Simulation summary

DFT (PBEsol) run on Cu2MnZrS4 (space group Fmm2), neutral H at an interstitial site, 32-atom supercell finished: maximum displacement of a host atom from its unrelaxed position = 0.373 Å